First-principles data

When the InAlP2 (010) surface (Pmc21) (13.8 Å film) is calculated with SevenNet-l3i5 (machine-learned potential), the surface formation energy is 0.7 J/m^2.

We ran DFT-PBEsol on the CoPd (11-20) surface (P-6m2) (4.0 Å film) and found that its electronic DOS in a window of about ±0.2 eV centered on the Fermi energy is 1.371 states/eV per atom, its spin polarization around the Fermi energy is -77.54 % and its maximum spin magnetic moment on a single atom is 2.013 μB.

We ran DFT-PBE on Sn2Ge7Si3 (P3m1) and found that its heat of formation is 0.1 eV atom⁻¹.

When NiFe (R-3m) is calculated with DFT-PBE, the a is 2.516 Å, the length of lattice vector c is 12.39 Å, the density ρ is 8.399 g/cm^3, the avg. NN distance rNN is 2.516 Å and the minimum distance between any two atoms is 2.516 Å. In experiments on NiFe (tetrataenite, P4/mmm), the density is 8.275 g/cm³ (calculated from cell).

We ran HSE06@PBE on a neutral gallium-on-aluminum antisite (Ga_Al) in GaAlN2 (C222) (under -1.5% of biaxial strain in the (110) plane ({100} on the underlying cubic axes), 32-atom cell) and found that its calculated largest energy gap near the Fermi level is 4.157 eV and its calculated occupied-unoccupied gap is 4.157 eV.

We ran DFT (r2SCAN) on the AuGa (100) surface (Pnma) (9.3 Å film) (remark: doubtful: it includes the strain energy of another functional's geometry) and found that its surface formation energy is 0.9 J/m^2.

When a (100) slab of TaAl3 (about 8 Å thick, with Ni for the outermost Al) is calculated with DFT-PBE, the electronic DOS in a window of about ±0.2 eV centered on the Fermi energy is 0.924 states/eV per atom.

We ran HSE06@PBE on Ga3Al2As2P3 (Cm) and found that its calculated band gap is 2.1 eV.

We ran EAM (force field) on FePd2Pt (Fmmm) and found that its Voigt–Reuss–Hill shear modulus is 63.22 GPa, its Hill-averaged Young's modulus is 173.6 GPa, its maximum zone-centre phonon frequency ω_max of the modelled cell is 234.7 cm^-1 and its mixing energy relative to FePd3 and FePt3 in the Pmmm structure is 26.32 meV per atom.

We ran DFT-PBEsol on iridium-site niobium (Nb_Ir) in pyrite-type IrS2 (1 in 8) (remark: doubtful) and found that its electronic DOS in a window of about ±0.4 eV centered on the Fermi energy is 0.342 states/eV per atom.

When a 2D sheet of As2Te3 (C2/m) (2 layers) is calculated with DFT (LDA), the calculated minimum direct band gap is 0.568 eV. In the lab, bulk As2Te3 (monoclinic, C2/m) shows a band gap of 1.0 eV (0 K).

When a sheet of PtSSe (P21/m) (2 layers) is calculated with DFT-PBE, the ionization potential is 5.0 eV.

When the CdHgS2 (11-20) surface (P3m1) (6.2 Å film) is calculated with rev-vdW-DF2, the electron affinity (EA) is 4.6 eV.

We ran rev-vdW-DF2 on B substituting for C in rhombohedral graphite (C) (R-3m) (1 in 32) and found that its a is 2.478 Å, its length of lattice vector c is 9.899 Å, its average bond length at the dopant site (3 nearest neighbors) is 1.491 Å and its change in cell volume per atom is 0.798 %.

We ran DFT (r2SCAN) on the MnFeCo (100) surface (I4mm) (5.6 Å film) and found that its magnetic moment per atom is 2.8 μB per atom.

We ran DFT-PBEsol on nitrogen-site carbon (C_N) (site 4 of 4) in TaMoN2 (P3m1) (25% C) (remark: doubtful: the average over energy may be far from the value at the Fermi level itself, and can even change the other way) and found that its electronic DOS in a window of about ±0.4 eV centered on the Fermi energy is 0.375 states/eV per atom.

When the HgZn2Se3 (100) surface (Imm2) (8.2 Å film) is calculated with RPBE, the electron affinity (EA) is 4.0 eV.

When Sn3SiO8 (P2) is calculated with DFT-PBEsol, the heat of formation is -1.9 eV atom⁻¹.

When the Ca2PdCd (010) surface (Amm2) (8.3 Å film) is calculated with DFT-PBE, the avg. NN distance rNN is 2.873 Å, the film thickness t from the outermost nuclear positions is 6.564 Å and the minimum distance between any two atoms is 2.771 Å.

We ran DFT-PBE on the ZrTaN2 (11-20) surface (P-6m2) (6.1 Å film) and found that its avg. NN distance rNN is 2.096 Å, its film thickness t from the outermost nuclear positions is 4.607 Å and its minimum distance between any two atoms is 1.999 Å.

We ran MACE-MPA-0 (machine-learned potential) on Al4PAs3 (Pm) and found that its K0 is 86 GPa.

We ran HSE06@PBE on Zr substituting for Al (4-fold site) in theta-Al2O3 (C2/m) (1 in 12) and found that its calculated largest energy gap near the Fermi level is 4.423 eV, its calculated occupied-unoccupied gap is 1.439 eV, its total spin moment per cell is 1 μB and its maximum spin magnetic moment on a single atom is 0.504 μB. As measured, undoped Al2O3 (θ, C2/m) has a band gap of 7.4 eV.

We ran HSE06@PBE on SnGeSe2 (Pmc21) and found that its calculated minimum direct band gap is 1.414 eV.

We ran DFT-PBE on the Mg3Au (0001) surface (P63/mmc) (12.9 Å film) and found that its vacuum work function is 3.3 eV.